First-principles data

- loss of one H atom from adsorbed CH<sub>3</sub>NC(CH<sub>3</sub>)O to the Ru(10-15) surface, leaving CH<sub>3</sub>C(O)NCH<sub>2</sub>* and H*: rev-vdW-DF2 (remark: this method missed its lab check) transition-state energy relative to the adsorbed reactant 0.76 eV
- reaction BH<sub>3</sub>⁺(g) → BH<sub>2</sub>(g) + H⁺(g): ωB97M-V//ωB97X-D3(BJ) (remark: not checked against measurements) dissociation energy at 0 K 6.11 eV
- reduced-density amorphous InGaZnO<sub>4</sub> (ρ = 4.75 g cm⁻³), Ga atom (bonded to 4 O; 3.26 Å from the defect) at an O vacancy holding one H (charge +1; as H on metal; the missing O was bonded to 1 Ga and 2 Zn; nearest metals Ga at 1.8 Å, Zn at 2.1 Å, Zn at 2.8 Å, In at 3.1 Å and Ga at 3.7 Å): LAK on r2SCAN geometries (remark: such values missed their lab check; a learned potential made the glass) ⁷¹Ga QCC (C_Q) 20.7 MHz
- aqueous-phase ligand substitution [Pb(H<sub>2</sub>O)<sub>6</sub>]²⁺ + NO<sub>3</sub>⁻ → [Pb(NO<sub>3</sub>)(H<sub>2</sub>O)<sub>4</sub>]⁺ + 2 H<sub>2</sub>O, ligand, in any protonation state: nitrate: ωB97M-V/C-PCM//B3LYP-D4 with no outer waters (remark: the same calculation in ωB97M-V/SMD missed its lab check) base-10 logarithm of the binding constant K at 25 °C 1.1
- gas-phase dissociative electron attachment e⁻ + LaMe2 → LaMe⁻ + CH3: ωB97M-V//ωB97X-D3(BJ) (remark: not checked against measurements) thermodynamic energy threshold E<sub>thr</sub> at 0 K 1.98 eV
- a free-standing (011) film of 5 cation layers cut from polar orthorhombic (Pca21) Hf0.5Zr0.5O2, polar axis c, Hf and Zr in alternate planes, bare: HSE06 on r2SCAN+rVV10 geometries (remark: not checked against measurements; includes the effect of the field from its faces' net charge; it may have no barrier to the lower form; only metastable) surface excess energy per unit area relative to the parent crystal, averaged over both sides 1.646 J m-2, energy with respect to the bulk monoclinic (P21/c) phase 836.6 meV per cation
- dissociative attachment process e + TeOBr → Br⁻ + TeO in the gas phase: PBE0-D3(BJ)//ωB97X-D3(BJ) (remark: not checked against measurements) thermodynamic energy threshold E<sub>thr</sub> at 0 K -1.13 eV
- aqueous [Cu(CN)4]³⁻, tetrahedral, singlet, ligand bound by 4 C; ligand, in any protonation state: cyanide: B3LYP-D4/C-PCM with 12 explicit outer waters mean Cu–C_ligand bond distance 2.016 Å, no. of H-bonds donated to outer H₂O 0.00, H-bond count with outer waters (solute as acceptor) 8